Crystal, Case, Functional, Remark, Result
"amorphous Si3N4, surface groups: 4.3 NH2/nm² + 4.3 NH/nm²", "reaction N-H* + Hf(MeCp)2Me2 → N-Hf(MeCp)2Me* + CH4 (Hf(MeCp)2Me2 = dimethylbis(methylcyclopentadienyl)hafnium), 2.33 nm² cell, gas at 10 Pa", transition-state theory on r2SCAN+rVV10, not checked against measurements; its edge-sharing tetrahedra may be unusually reactive; one patch of a glass that a learned potential made; the slab has a lower form, −kB d ln k_des/d(1/T) of the gaseous product at 250 °C 0.10 eV; log10 of the frequency factor for desorption of the gaseous product in s⁻¹ at 250 °C 13.5; log10 of the desorption rate constant of the gaseous product in s⁻¹ at 250 °C 12.5
non-crystalline TiO2 with 4.1 surface OH groups per square nanometer, "reaction O-H* + MoO2Cl2 → O-MoO2Cl* + HCl at a full inhibitor layer of 3-hexyne (bound by hexyne + H* → C6H11*; 2.7 per nm²), less one molecule per cell,, 1.46 nm² cell, gas at 10 Pa", transition-state theory on rev-vdW-DF2//r2SCAN+rVV10, not checked against measurements; one patch of a glass that a learned potential made; the separated products may be too high; with estimated vibrations, −kB d ln k_des/d(1/T) of the gaseous product at 400 °C 0.32 eV; log10 of the desorption rate constant of the gaseous product in s⁻¹ at 400 °C 12.6